Calculated properties

[r²SCAN+rVV10] bilayer of α-In2Se3-type Ga2S3 (fourfold side down) with its upper layer shifted 7/12 of the cell's long diagonal from AbBcA AcCbA stacking, sites lettered from the bottom, anions in capitals, AbBcA BaAcB is at 1/3 (remark: not checked against measurements): energy relative to AbBcA BaAcB stacking = 9.79 meV per unit cell, interlayer spacing between the facing atomic planes = 3.235 Å, electrostatic potential step (vacuum above minus below) = -3157.1 mV